DFT results

When the point defect Sb_S (next to 2 Ba, 3 K and 1 Th) in K2BaThS4 (space group P2/m, monoclinic) (substituted fraction x = 1/16) is calculated with r2SCAN meta-GGA (remark: doubtful), the largest single-site spin moment (m_max) is 0.545 Bohr magnetons.
We ran r2SCAN meta-GGA on ordered CuIn0.5Al0.5SSe (space group C2, monoclinic) and found that its atomic volume is 21 Å³/atom.
We ran r2SCAN meta-GGA on Hf6RuS (space group P-1) and found that its ΔHf is -0.5 eV atom⁻¹.
When the point defect I_S (site 3 of 5) in Hf3S5Te (space group P3m1, trigonal) (substituted fraction x = 1/20) is calculated with rVV10, the substitution energy E_sub is 1.0 eV.
When a neutral Nb-on-Hf antisite (site 3 of 3) in Hf3Nb3TiC7 (space group Cm) (42-atom cell) is calculated with OFR2, the mean density of states in a window of roughly ±0.4 eV centred on EF is 0.273 states/eV per atom.
We ran MACE-MPA-0 (machine-learned potential) on potarite (PdHg) (space group P4/mmm, tetragonal) and found that its bulk modulus is 112 GPa.
We ran MACE-MPA-0 (machine-learned potential) on Pd7In3 (space group C2/m, monoclinic) (remark: without LO-TO splitting) and found that its ω_max(Γ) is 181 1/cm.
When GdAg2 (space group I4/mmm) is calculated with DFT (PBEsol), the mean density of states in a window of roughly ±0.2 eV centred on EF is 0.596 states/eV per atom, the average Fermi velocity is 4.140 10⁵ m/s, the spin polarization near the Fermi level is -20.75 % and the largest single-site spin moment (m_max) is 7.018 Bohr magnetons.
We ran GAM on a (11-20) slab of TaRuGe (space group P-6m2, hexagonal) (thickness t = 8.5 Å) and found that its surface energy per unit area is 2.6 J/m^2.
We ran PBEsol+D3(BJ) on the (010) surface of InGa2Sb3 (space group C2221) (9.4 Å film) (remark: doubtful: the cells may differ in a second way, such as a distortion that only some of them made, so their differences needn't come from the stated change) and found that its workfunction is 4.2 eV.
When a (100) slab of PdNi2 (space group Immm, orthorhombic) (thickness t = 5.2 Å) is calculated with DFT (PBEsol), the workfunction is 4.7 eV.
When the neutral point defect V_Se in a sheet of Ta5Se2 (28-atom host supercell) is calculated with MS0 (remark: doubtful), the workfunction is 3.9 eV.
When In substituting for Tl (next to 2 At and 4 Br) in Tl4Br3At (space group Cmmm) (1 in 16) is calculated with HSE06 hybrid DFT, the computed largest energy gap near the Fermi level is 2.304 eV and the computed HOMO-LUMO gap is 2.304 eV.
We ran DFT (PBEsol) on fcc RuH and found that its mean density of states in a window of roughly ±0.2 eV centred on EF is 0.560 states/eV per atom and its average Fermi velocity is 6.119 10⁵ m/s.
When Ga3Al5N8 (space group Pm) is calculated with HSEsol, the computed largest energy gap near the Fermi level is 4.568 eV and the computed HOMO-LUMO gap is 4.568 eV.
We ran r2SCAN meta-GGA on Ti substituting for Zn (site 1 of 3) in α-Zn3P2 (space group P42/nmc) (1 in 24) and found that its unit-cell parameter a is 8.050 angstrom, its c is 11.29 angstrom, its avg. dopant–NN distance (3 neighbors) is 2.434 angstrom and its change in average atomic volume is 0.040 %.